PBEsol predicts that LaCuO3 (Ama2) has a lowest zone-center optical phonon frequency (negative if imaginary) of 108.8 cm^-1.

PBEsol gives Nb2BiO6 (C2/m) a lowest zone-center optical phonon frequency (negative if imaginary) of 36.04 cm^-1.

MACE-MPA-0 (machine-learned potential) gives NbWMo2 (Fm-3m) a lowest zone-center optical phonon frequency (negative if imaginary) of 174.2 cm^-1.

PBEsol gives Ag7Ga3 (C2/m) a lowest zone-center optical phonon frequency (negative if imaginary) of 39.57 cm^-1.